First-principles data

With DFT-PBE, we obtain for ordered GeTe₀.₂₅Se₀.₇₅ in R3m, No. 160 a hole effective mass (harmonic mean over directions) of 0.265 m_e and a mixing energy relative to GeTe and GeSe in the R3m structure of 15.03 meV/atom.
Calculations on CdAl₂S₂O₂ in Imma, No. 74 with DFT-r2SCAN yield a hole effective mass (harmonic mean over directions) of 0.569 m_e.
With DFT (LDA), we obtain for a free-standing 2D crystal of ordered BiBr₁.₅I₁.₅ in Cm, No. 8 (1 layer) (remark: doubtful) a hole effective mass (harmonic mean over directions) of 2.074 m_e.
With DFT-PBEsol, we obtain for SnPbSi₂O₈ in Pm, No. 6 a hole effective mass (harmonic mean over directions) of 2.755 m_e.
Calculations on ordered Sn₀.₅Ge₀.₅Al₀.₅In₀.₅O₃ in R3, No. 146 with DFT-PBEsol yield a hole effective mass (harmonic mean over directions) of 1.489 m_e and a mixing energy relative to SnIn₂GeO₆ and SnAl₂GeO₆ in the R3 structure of -22.05 meV/atom.
With rev-vdW-DF2, we obtain for a free-standing 2D crystal of ordered GeS₀.₂₅Se₀.₂₅Te₀.₅ in Pm, No. 6 (2 layers) a hole effective mass (harmonic mean over directions) of 0.257 m_e.
Calculations on rhombohedral GeSe in R3m with DFT (LDA) (remark: doubtful) yield a hole effective mass (harmonic mean over directions) of 0.227 m_e.
With r²SCAN+D3(BJ)-ATM, we obtain for ZrGe₂Si₃O₁₂ in P1, No. 1 (remark: doubtful) a hole effective mass (harmonic mean over directions) of 7.221 m_e.
Calculations on NaLi₄ReO₆ in C2, No. 5 with DFT-r2SCAN (remark: doubtful) yield a hole effective mass (harmonic mean over directions) of 2.728 m_e.
Calculations on GeBiSbTe₄ in R3m, No. 160 with rev-vdW-DF2 yield a hole effective mass (harmonic mean over directions) of 0.063 m_e.
Calculations on CaMg₃H₈ in Immm, No. 71 with DFT-PBE yield a hole effective mass (harmonic mean over directions) of 0.460 m_e and a mixing energy relative to MgH₂ and CaH₂ in the P42/mnm structure of 10.47 meV/atom.
With WC, we obtain for ZrSn₂GeO₈ in Pm, No. 6 a hole effective mass (harmonic mean over directions) of 1.608 m_e.
Calculations on ordered In₀.₅Ga₀.₅ScO₃ in Cm, No. 8 with SCAN yield a hole effective mass (harmonic mean over directions) of 3.182 m_e.
With SCAN, we obtain for a free-standing 2D crystal of 2H-WTe₂ (1 layer) a hole effective mass (harmonic mean over directions) of 0.386 m_e.
With DFT-PBEsol, we obtain for Ca₆As₃Br₂Cl in P31m, No. 157 (remark: doubtful) a hole effective mass (harmonic mean over directions) of 1.004 m_e.
With PBE+D3(BJ), we obtain for Sn₃ZnO₄ in Pmm2, No. 25 a hole effective mass (harmonic mean over directions) of 0.662 m_e, a VRH shear modulus G of 18.94 GPa, an E_Hill of 47.12 GPa and a ν_H of 0.244.
Calculations on ordered In₀.₂₅Ga₀.₇₅AlO₃ in R3, No. 146 with DFT-PBEsol yield a hole effective mass (harmonic mean over directions) of 2.212 m_e.
Calculations on InAlO₃ in C2/m, No. 12 with DFT-PBEsol (remark: doubtful) yield a hole effective mass (harmonic mean over directions) of 4.707 m_e.
Calculations on ordered Sn₀.₇₅Si₀.₂₅O₂ in C2, No. 5 with LAK (remark: doubtful) yield a hole effective mass (harmonic mean over directions) of 6.293 m_e.
Calculations on AgAlSSe in Cc, No. 9 with DFT (LDA) yield a hole effective mass (harmonic mean over directions) of 0.458 m_e.
With DFT (LDA), we obtain for InGaAlN3 in P21 a hole effective mass (harmonic mean over directions) of 0.488 m_e.
Calculations on PbZnTe₂ in P6₃mc, No. 186 with PBE+D3(BJ) yield a hole effective mass (harmonic mean over directions) of 0.323 m_e.
Calculations on a free-standing 2D crystal of SiS₂ in P4₂/nmc, No. 137 (3 layers) with r²SCAN+D3(BJ) yield a hole effective mass (harmonic mean over directions) of 0.623 m_e.
Calculations on ordered TiNCl₀.₅Br₀.₅ in Pmm2, No. 25 with r²SCAN+rVV10 (remark: doubtful) yield a hole effective mass (harmonic mean over directions) of 0.356 m_e.
With rev-vdW-DF2, we obtain for Ge₂PBr in Pmn2₁, No. 31 a hole effective mass (harmonic mean over directions) of 0.427 m_e.
With DFT (LDA), we obtain for Zn₃SiGe₂N₆ in C2/m, No. 12 (remark: doubtful) a hole effective mass (harmonic mean over directions) of 0.638 m_e.
With DFT-r2SCAN, we obtain for TiSiO₄ in Pmc2₁, No. 26 (remark: doubtful) a hole effective mass (harmonic mean over directions) of 1.716 m_e.
With DFT-PBEsol, we obtain for ordered Hf₀.₂₅Zr₀.₇₅O₂ in P1, No. 1 a hole effective mass (harmonic mean over directions) of 1.911 m_e, a VRH shear modulus G of 106.5 GPa, an E_Hill of 273.7 GPa, a highest Gamma-point phonon wavenumber of the calculated cell of 715.2 1/cm, a mixing energy relative to ZrO₂ and HfO₂ in the Pca21 structure of 0.170 meV/atom and a ν_H of 0.285.
With DFT-PBEsol, we obtain for a free-standing 2D crystal of ordered Hf₀.₇₅Zr₀.₂₅Se₂ a hole effective mass (harmonic mean over directions) of 0.171 m_e.
With PBE+D3(BJ), we obtain for a sheet of WS2 in P63/mmc (3 layers) a hole effective mass (harmonic mean over directions) of 0.690 m_e.
With AM05, we obtain for GaAl4As5 in Imm2 a hole effective mass (harmonic mean over directions) of 0.192 m_e.
Calculations on AgInCl4 in P-1 with PBE+D3(BJ) (remark: doubtful) yield a hole effective mass (harmonic mean over directions) of 3.045 m_e.